Simulation summary

| Crystal | Space group | System | Method | Remark | Result |
|---|---|---|---|---|---|
| first transition state in the aqueous cleavage of the Si-O bond of SiF3-OSi(OH)3 (a cluster model of SiO2) by water (helped by F⁻) | - | 3 further explicit waters, etchant at 1 mol/L, associative path; at this point: Si-O forms and 2 H transfers | B3LYP-D4/C-PCM | - | internuclear distance of the scissile Si–O bond to the leaving group 1.575 angstrom; imaginary frequency (absolute value) 36 cm-1; incipient Si–O bond length 2.587 angstrom; attack angle relative to the bond to the leaving group 79 deg |
| N vacancy near the interface of SiO2 on Si3N4 | - | at a depth of 6.2 Å in amorphous Si3N4 from interface 2, 3-fold coordinated by Si | HSE06 | one site in one model; a nearby site is lower; a lower state of another sort isn't counted; this method missed its lab check | E(+1/0) − EV, with EV of amorphous Si3N4 1.76 eV; trap depth below the conduction band of amorphous Si3N4, +1/0 transition 2.68 eV; E(+1/0) − EV, with EV of amorphous SiO2 4.10 eV; trap depth below the conduction band of amorphous SiO2, +1/0 transition 3.37 eV |
| diffusion of the Cu self-interstitial along the coincidence interface of Al-terminated θ-CuAl2(001) with O-terminated α-quartz SiO2(0001) | - | coincidence-site match of 3:5 surface cells, θ = 15°, SiO2 strain 3.5%, -0.4% | PBEsol | the same calculation in r2SCAN missed its lab check; an idealized interface | migration barrier Em, [010] direction 0.87 eV; migration barrier Em, [-100] direction 0.87 eV; lowest-direction migration energy relative to bulk 0.20 eV; migration barrier in the easiest direction minus the bulk's, plus the segregation energy -0.75 eV |
| CH3NCCH2* + O* → CH3NCCH* + OH* on Ru(10-11) | - | - | rev-vdW-DF2 | - | length of the breaking C-H bond in the transition state 1.50 angstrom; d(H–O) at the transition state for the incipient bond 1.13 angstrom; TS imaginary mode frequency with a frozen slab (absolute value) 894 cm-1; net Bader charge on the adsorbate in the activated complex -1.28 e; ZPE correction to the forward barrier -0.16 eV |
| Cu at the Σ3 (111) symmetric tilt boundary about [1-10] in bcc Mo | - | sitting substitutionally on Mo positions, solute excess counted as 5.82 solute atoms per nm² | PBEsol + Landauer transport | the same calculation in r2SCAN missed its lab check on pure metals' clean boundaries; may not be converged | additional specific resistance due to the solute -0.154 fΩ m²; RA product 0.618 fΩ m²; average electron reflection coefficient 43.6 %; area-normalised Landauer conductance, G/A 0.7051 ×10¹⁵ S/m² |
| bare Cu2O(111) | - | surface Cu atom (bonded to O; 1.2 Å below the surface's top heavy atom; one of 4 alike) | PBEsol ΔSCF on r2SCAN+rVV10 geometries | its lab check passed, but had no case like this; another termination may be more stable; the surface is metastable, as it has a lower form; less sure for a transition metal in a compound | ΔBE(Cu 2p3/2) vs. the substrate peak 0.12 eV |
| YAG (Y3Al5O12) | Ia-3d | B on Y's site, with the pure elements as reservoirs | rev-vdW-DF2 with HSE06 band edges | not checked against measurements | E_form (EF at midgap) 6.76 eV; favoured charge state with the Fermi energy at the middle of the band gap 0.00 e |
| isolated slab with 2 metal-atom layers built from bulk non-polar Pbcn Hf0.5Zr0.5O2 in the (001) orientation | - | indexed with a = 5.0 Å, b = 5.7 Å, c = 5.2 Å, alternating Hf/Zr layers, no adsorbates | PBEsol on r2SCAN+rVV10 geometries | not checked against measurements | polymorph energy of the bulk from which the slab was cut, measured from the monoclinic (P21/c) bulk 146.6 meV per cation |
| gas-phase reaction IrCp(CO)(NH3) → IrCp(CO) + NH3 | - | - | CCSD(T)//PBE0-D3(BJ) | not checked against measurements; a ground state's spin is unsure | bond dissociation enthalpy at 298 K 155.6 kJ/mol |
| amorphous Si3N4 with 4.3 NH2 and 4.3 NH per nm² | - | reaction Hf(NEtMe)4 → HfC12H32N4* (in which the surface's N-Si bond parts; Hf(NEtMe)4 = tetrakis(ethylmethylamido)hafnium), 2.33 nm² cell | ωB97M-V//r2SCAN+rVV10 | r2SCAN+rVV10 missed its lab check on barriers; its edge-sharing tetrahedra may be unusually reactive; one patch of a glass that a learned potential made; other bonds change too; the slab has a lower form | activation barrier from the adsorbed state 1.41 eV; TS energy relative to separated reactants 0.03 eV |
| CaF2-type nickel disilicide | - | - | r²SCAN | not checked against measurements | squared intraband plasma frequency in energy units, ħ²ω_p² 28.7 eV² |
| amorphous SiO2 with 4.1 OH per nm² | - | reaction O-[C3H9Si]* + Hf(MeCp)2Me2 → O-Hf(MeCp)2Me* + [C3H9Si]Me (Hf(MeCp)2Me2 = dimethylbis(methylcyclopentadienyl)hafnium) at a full inhibitor layer of (dimethylamino)trimethylsilane (bound by SiMe3(NMe2) + H* → SiC3H9* + C2H7N; 2.8 per nm²), less one molecule per cell,, 1.45 nm² cell, gas at 10 Pa | transition-state theory on r2SCAN+rVV10 | not checked against measurements; a higher saddle may lie on the way; from a constrained structure, not a true saddle; one patch of a glass that a learned potential made; the slab has a lower form; with estimated vibrations | log10 of the net rate per site in s⁻¹ at 150 °C, for this reaction in the absence of competing ones -33.2; log10 of the net rate per site in s⁻¹ at 250 °C, for this reaction in the absence of competing ones -27.3; log10 of the net rate per site in s⁻¹ at 350 °C, for this reaction in the absence of competing ones -23.3 |